Calculated properties

formula, case, theory, remark, reaction energy (from the separated reactants to the adsorbed products) [eV], reaction energy (from the separated reactants to the separated products) [eV]
OH-terminated amorphous SiO2 (4.1 OH nm⁻²), "reaction O-[C3H9Si]* + Ru(EtCp)(NC4H4) → O-Ru(NC4H4)* + [C3H9Si]EtCp (Ru(EtCp)(NC4H4) = (ethylcyclopentadienyl)(pyrrolyl)ruthenium) at a full inhibitor layer of (dimethylamino)trimethylsilane (bound by SiMe3(NMe2) + H* → SiC3H9* + C2H7N; 2.8 per nm²), less one molecule per cell,, 1.45 nm² cell", rev-vdW-DF2//r2SCAN+rVV10, not checked against measurements; one patch of a glass that a learned potential made; the slab has a lower form, 2.67, 3.46